{"compound": "ordered Sn0.5Ge0.5S", "space_group": "P21/c", "system": "(2,2) superlattice", "method": "r2SCAN+rVV10", "mean distance from Sn to its 3 nearest neighbours [Å]": 2.640, "mean distance from Ge to its 3 nearest neighbours [Å]": 2.432}